Simulation summary

When Pb substituting for Al (14-fold site) in LuMn<sub>4</sub>Al<sub>8</sub> (C2/m, no. 12) (on 1 of 16 sublattice sites) is calculated with SCAN+rVV10 (remark: doubtful: it includes the strain energy of another functional's geometry), the substitution energy is 1.74 eV.
When a neutral Cu-on-Zr antisite in ZrTiMoCu (F-43m) (32-atom cell) is calculated with BEEF-vdW, the density of states within about 0.4 eV of the Fermi level is 0.830 states/eV per atom.
We ran HSE06 on Zr<sub>2</sub>NiZn<sub>3</sub> (10-10) (P6<sub>3</sub>/mmc, no. 194) (13.2 Å thick) and found that its work function is 3.67 eV.
When ScIn<sub>2</sub>Ga<sub>4</sub>AlAs<sub>8</sub> (Pm, no. 6) is calculated with r2SCAN, the hole mass (harmonic mean over directions) is 0.192 m_e and the energy of mixing from In3Ga4AlAs8 and Sc3Ga4AlAs8 in the Pm structure is 2.668 meV/atom.
We ran HSE06 on a neutral Si vacancy in Hf3C2Si (P63/mmc) (36-atom cell) and found that its density of states within about 0.4 eV of the Fermi level is 0.227 states/eV per atom.
We ran BEEF-vdW on Ga<sub>2</sub>Te<sub>5</sub> (digallium pentatelluride) (C2/m, no. 12) (remark: doubtful) and found that its hole mass (harmonic mean over directions) is 0.359 m_e.
When Zr2PtGa2 (P4/mbm) is calculated with TM (remark: doubtful: it includes the strain energy of another functional's geometry), the energy of formation is -0.89 eV/atom.
We ran PBEsol on Sc<sub>5</sub>Ru<sub>4</sub>Au (P4/mmm, no. 123) and found that its elastic constant C33 is 230.8 GPa, its elastic constant C44 is 50.16 GPa, its Poisson's ratio (Hill average) is 0.318, its longitudinal speed of sound in a polycrystal is 5.211 km/s, its transverse speed of sound in a polycrystal is 2.695 km/s and its elastic Debye temperature is 353.3 K.
We ran HISS on HfTa<sub>3</sub>V<sub>4</sub>C<sub>8</sub> (Pm, no. 6) and found that its density of states within about 0.4 eV of the Fermi level is 0.303 states/eV per atom.
When Ba4Cu2O4IClBr2 (Amm2) is calculated with MACE-MPA-0 (machine-learned potential), the volume is 24.5 Å³/atom.
We ran r2SCAN on K<sub>2</sub>CdCl<sub>4</sub> (100) (C2/m, no. 12) (22.9 Å thick) and found that its surface energy is 0.22 J/m2.
We ran HSE06 on Bi substituting for Ti in TiC<sub>2</sub>O<sub>6</sub> (P2<sub>1</sub>/c, no. 14) (on 1 of 4 sublattice sites) and found that its mean distance from the doped site to its 6 nearest neighbours is 2.256 Å and its change in volume per atom is 2.058 %.
We ran PBEsol on the (100) surface of YPd2Au8 (C2/m) (21.6 Å film) and found that its surface energy is 1.34 J/m2.
We ran PBEsol on BaVF<sub>6</sub> (11-20) (R-3m, no. 166) (7.4 Å thick) and found that its largest spin moment on one atom is 0.794 μB.
We ran r2SCAN on the neutral B vacancy in Co<sub>8</sub>NiB<sub>2</sub>Si<sub>4</sub> (I-42m, no. 121) (simulation box of 30 atoms) and found that its density of states within about 0.4 eV of the Fermi level is 0.849 states/eV per atom.
When the neutral Mg vacancy (next to 2 Bi and 10 Mg) in Mg<sub>14</sub>MnBi (P-6m2, no. 187) (32-atom simulation cell, with respect to the elemental phases) is calculated with r2SCAN, the defect formation energy is 0.51 eV.
When a neutral Sc antisite on the Al site in Sc<sub>3</sub>PtGa<sub>2</sub>Al<sub>3</sub> (P-62m, no. 189) (simulation box of 27 atoms) is calculated with rMS-RPBEl (remark: doubtful: the average over energy may be far from the value at the Fermi level itself, and can even change the other way), the density of states within about 0.4 eV of the Fermi level is 0.350 states/eV per atom.
We ran r2SCAN on the neutral Y vacancy (site 2 of 2) in CaY<sub>2</sub>ZrP<sub>4</sub> (P2/m, no. 10) (simulation box of 32 atoms) and found that its mean outward shift of the defect site's first shell of neighbours is -0.032 Å and its largest shift of a host atom is 0.087 Å.
When the neutral Rh vacancy (site 1 of 3) in Sr<sub>2</sub>Rh<sub>4</sub>InAs<sub>3</sub> (P-4m2, no. 115) (30-atom simulation cell, with respect to the elemental phases) is calculated with r2SCAN+D3(BJ), the defect formation energy is 1.17 eV.
When the neutral Te vacancy in Pb<sub>7</sub>SSe<sub>4</sub>Te<sub>2</sub> (C2/m, no. 12) (42-atom simulation cell, with respect to the elemental phases) is calculated with PBEsol, the defect formation energy is 2.02 eV.
When CuAuSn (I4/mmm, no. 139) is calculated with r2SCAN+SOC, the volume is 18.0 Å³/atom.
We ran HSE06 on Rh substituting for Cd in wurtz-stannite Cu<sub>2</sub>CdSiS<sub>4</sub> (on 1 of 4 sublattice sites) (remark: doubtful) and found that its calculated widest gap near the Fermi level is 0.927 eV. When undoped Cu2CdSiS4 (wurtz-stannite, Pmn21) is measured, the band gap is 2.45 eV (300 K, indirect).
When Ta6Ni7 (R-3m) is calculated with EAM (force field), the shear modulus (Hill average) is 51.98 GPa, the Young's modulus (Hill average) is 140.9 GPa, the elastic constant C11 is 249.7 GPa, the elastic constant C12 is 132.0 GPa, the elastic constant C13 is 104.5 GPa and the elastic constant C33 is 284.0 GPa.
We ran HSE06 on the neutral Ga vacancy (site 2 of 3) in Ba<sub>2</sub>Zn<sub>3</sub>Ga<sub>4</sub>Sn (P-4m2, no. 115) (simulation box of 30 atoms) and found that its density of states within about 0.4 eV of the Fermi level is 0.299 states/eV per atom.